DFT results

Nb2CAl (R-3m) was studied in DFT (r2SCAN), where its a equals 3.114 Å and its c-axis lattice parameter equals 21.14 Å.
Within DFT (r2SCAN), a Ti atom occupying a Nb lattice site (Ti_{Nb}) in VTaNbC3 (#156) (1 out of 4) is found to have an a of 3.103 Å, a c-axis lattice parameter of 7.491 Å, a mean dopant-site bond length (CN = 6) of 2.192 Å and a change in cell volume per atom of -0.750 %.